Computed values

When a surface O atom (bonded to Si, and to Si of the adsorbate; 0.1 Å above the adsorbate-free surface's top heavy atom) beside the adsorbed product of the step O-SiH2(NHtBu)* + OH → O-SiH(NHtBu)(OH)* + H (earlier: SiH2(NHtBu)2 binds at O-H and loses NHtBu as tBuNH2) on (101) face of alpha-cristobalite SiO2 carrying 4.9 hydroxyls per square nanometre as single silanols (coverage 0.61 per nm²) is calculated with HSE06 ΔSCF on r2SCAN+rVV10 geometries (remark: its lab check passed, but had no case like this; the product may have lower forms), the O 1s binding energy (referenced to the vacuum level of the adsorbate-free surface, calibrated to one measured line) is 537.83 eV and the O 1s chemical shift referenced to the substrate's own O 1s line is -0.12 eV.
When silver at an interstitial site in 4H-silicon carbide (#186) (4H polytype, charge 0, spin 1/2, about Cs symmetry, nucleus: Si with 3 C at 1.79 to 1.96 Å, 1 Ag at 2.15 Å and 3 Si at 2.44 to 2.55 Å, with the most spin) is calculated with HSE06 (remark: this charge is never the stable one), the net unpaired spin inside the atomic Voronoi polyhedron is 0.332 electrons, the spin-up minus spin-down s occupation in the atom's PAW sphere is 0.044 electrons, the p-projected spin magnetization within the atom's PAW sphere is 0.131 electrons and the Nd↑ − Nd↓ in the atom's PAW sphere is 0.016 electrons.
We ran rev-vdW-DF2 on the reaction SiH3N(CH3)2* → N(CH3)2* + SiH3* on Ru/Si-terminated CsCl-type RuSi(110) precovered with 2.1 tmm per nm² (0.97 nm² cell, tmm: trimethylenemethane) (remark: this method missed its lab check on clean surfaces' barriers; the layer rearranges into a higher form than its reference, and a lower one may exist; only an estimate, as no saddle converged) and found that its Ea,app (from the gas-phase reactant) is -0.20 eV and its change in transition-state energy from the clean surface, with both energies relative to the gas is 0.80 eV.
When a Ga atom (bonded to 5 O; 2.67 Å from the defect) at interstitial H (charge -1; as a hydroxyl; nearest metals Ga at 2.6 Å, Ga at 2.7 Å, In at 2.9 Å, Ga at 3.0 Å and Ga at 3.4 Å) in amorphous InGaZnO4 is calculated with LAK on r2SCAN geometries (remark: such values missed their lab check; a learned potential made the glass; metals trap two of the electrons, and in HSE06 such forms are almost never as stable as charge +1; includes a lasting rearrangement of the glass; the sign means little, as η is near 1), the ⁷¹Ga NMR quadrupolar coupling parameter C_Q is -22.5 MHz.
When a chemisorbed H atom on cyclopentadienyl-modified Ir(211) (1.6 ligands/nm²) (1.82 nm² cell) is calculated with rev-vdW-DF2 (remark: this method missed its lab check on clean surfaces; the clean surface's cell may differ in width), the change in adsorbate binding energy from the clean surface (positive = weakened, negative = strengthened) is 0.01 eV.
We ran optB88-vdW on rev-vdW-DF2 geometries on an ordered monolayer of the thiol C2H6S (R-SH → RS* + ½ H2, R = ethyl) on clean NiAl(110) surface (remark: this kind of calculation missed its lab check) and found that its packing density with the lower energy per molecule (3.46 vs. 4.33) is 3.46 molecules/nm².
When the complex formed by a zirconium dopant on a hafnium site and an aluminum dopant on a hafnium site in monoclinic hafnia (charge 0, spin 1/2, about C1 symmetry, nucleus: Hf with 7 O at 2.04 to 2.29 Å, 2.29 Å from the atom with the most spin) is calculated with PBEsol on HSE06 geometries (remark: a lower, rearranged state exists), the net unpaired spin inside the atomic Voronoi polyhedron is -0.010 electrons.
We ran r2SCAN+rVV10 on the band of the antisymmetric C-H stretch of CH3 bonded to Al (2 modes per cell) at the reacting site after the step AlMe3 → AlMe2* + Me* on p(2×2)-O on Ru(0001) at a quarter monolayer in hcp hollows (1.0 nm² cell) (remark: such values missed their lab check in r2SCAN+rVV10; the product may have lower forms) and found that its position of the band's lowest-lying mode in the harmonic approximation is 3079 1/cm and its highest harmonic frequency in the band is 3092 1/cm.
When the reaction Rh(acac)(cod)* + O* → Rh(cod)* + CH3C(O)2CHC(CH3)O* on Rh(211) precovered with 7.9 O per nm² (1.78 nm² cell, acac: acetylacetonate, cod: 1,5-cyclooctadiene) is calculated with rev-vdW-DF2 (remark: this method missed its lab check on clean surfaces' barriers; the layer rearranges into a higher form than its reference, and a lower one may exist; the clean surface's value is doubtful; the clean surface was searched harder than the layer; only an estimate, as no saddle converged; it binds differently on the clean surface; the clean surface's cell may differ in width), the change in transition-state energy from the clean surface, with both energies relative to the gas is 2.61 eV.
We ran CCSD(T)//ωB97X-D3(BJ) on the gas-phase protolysis SiH3F + H2 → SiH4 + HF and found that its ΔH of reaction at 298 K is 112.5 kJ mol⁻¹.
When H_i near the interfaces of the HfO2/SiO2/Si(001) stack (2.8 Å into the amorphous SiO2 from interface 3, the second interface of SiO2 with HfO2, bonded to 1 O at charge +1, bonded to 1 Si at charge -1, Fermi level at the VBM of Si, against H2 molecules) is calculated with HISS (remark: one site in one model; its depth differs with its charge; not checked against measurements), the ΔEf, charge state -1 is 1.81 eV.
When a cobalt dopant on an yttrium site in cubic yttria (#206) (in its lowest form at each charge) is calculated with HSE06 (remark: not checked against measurements), the E(0/-1) - E_VBM is 2.11 eV, the pressure coefficient of the (0/-1) charge transition level with respect to the valence band edge is 43 meV/GPa and the pressure coefficient of the (0/-1) transition level relative to the conduction band, as depth below the CBM is -14 meV/GPa.
We ran r2SCAN molecular dynamics on one impact of a neutral 50 eV Ar atom on clean TiN(100) surface (incident along the normal, aimed at a point 0.1 Å from the highest Ti atom, on a line that passes 0.10 Å from Ti 0.2 Å below the top and 0.10 Å from N 2.2 Å below the top, slab at 0 K, depths below the host's highest atom, negative above it) (remark: one trajectory, not a mean) and found that its kinetic energy of the impinging particle at a simulation time of 0.8 fs is 50.03 eV, its kinetic energy of the impinging particle at a simulation time of 5 fs is 50.02 eV, its kinetic energy of the impinging particle at a simulation time of 9.2 fs is 49.99 eV, its kinetic energy of the impinging particle at a simulation time of 13.4 fs is 49.27 eV, its kinetic energy of the impinging particle at a simulation time of 17.7 fs is 40.61 eV and its kinetic energy of the impinging particle at a simulation time of 21.9 fs is 9.57 eV.
When amorphous aluminum tin zinc oxide (Al:Sn:Zn = 1:2:4 in atomic ratio) with interstitial hydrogen is calculated with HISS (remark: a learned potential made the glass; not checked against measurements; leaves out levels buried in the valence band; some of its traps are shallow in r2SCAN, and may ionise in a larger cell), the site-to-site standard deviation of the filled KS defect state, q = -1, hydroxyl plus two trapped electrons is 0.58 eV.
When cation-codoped polar orthorhombic ZrO2 containing Mg (6.25% of cation sites) and W (6.25% of cation sites) (stress-free, one quasi-random Zr28Mg2W2O64 cell) is calculated with HSE06 (remark: not checked against measurements), the ε∞ (mean) is 4.69.
When a free-standing 2.99 nm thick (111) film of HfN (Fm-3m) (23 atomic layers, both faces Hf-terminated) is calculated with PBEsol on rescaled r2SCAN geometries (remark: a slightly lower magnetic state may exist), the density of states at the Fermi level is 0.431 states/(eV atom).